Computed values

We ran GGA-PBE on the (010) surface of In2AlN3 in Imm2 (10.2 Å film) and found that its electron affinity is 4.37 eV.

When the GaAl4As5(100) surface in I-4, No. 82 (slab thickness = 18.0 Å) is calculated with GGA-PBEsol, the electron affinity is 4.35 eV.

When the Ga3PAsSb(11-20) surface in P3m1, No. 156 (slab thickness = 8.1 Å) is calculated with GGA-PBE, the electron affinity is 3.83 eV.

We ran GGA-PBE on a sheet of LiOH and found that its electron affinity is 1.19 eV.

We ran LDA on the CdHfO3(001) surface in C2/m, No. 12 (slab thickness = 14.1 Å) and found that its electron affinity is 4.04 eV.

When the (010) surface of BiSbSTe2 in C2/m (4.2 Å film) is calculated with LDA, the electron affinity is 3.99 eV.

We ran GGA-PBE on the (10-10) surface of WTeO6 in R-3 (5.9 Å film) and found that its electron affinity is 6.55 eV.

We ran GGA-PBEsol on the vacancy-ordered double perovskite Cs2TiCl6(111) surface (slab thickness = 5.9 Å) and found that its electron affinity is 4.28 eV.

We ran r²SCAN on the Ga3Al2Sb5(100) surface in Imm2, No. 44 (slab thickness = 8.7 Å) and found that its electron affinity is 4.04 eV.

We ran r²SCAN on the (100) surface of GaNbO4 in C2/m (11.9 Å film) and found that its electron affinity is 4.32 eV.

When the diamond-cubic Ge(001) surface in Fd-3m, No. 227 (H-capped slab of thickness 10.0 Å) is calculated with RPBE, the electron affinity is 3.97 eV.

We ran LDA on an ultrathin sheet of PbBr2 in Cmce, No. 64 (1 layer thick) and found that its electron affinity is 4.61 eV.

When the (11-20) surface of ilmenite NaSbO3 in R-3 (8.0 Å film) is calculated with LDA, the electron affinity is 5.27 eV.

We ran GGA-PBE on the Ga4AlAs4Sb(010) surface in Cm, No. 8 (slab thickness = 6.1 Å) and found that its electron affinity is 4.70 eV.

When the GaVC2(11-20) surface in R3m, No. 160 (slab thickness = 6.6 Å) is calculated with GGA-PBEsol, the electron affinity is 3.91 eV.

When the LiMgH3(11-20) surface in R3c, No. 161 (slab thickness = 9.9 Å) is calculated with revPBE, the electron affinity is 2.16 eV.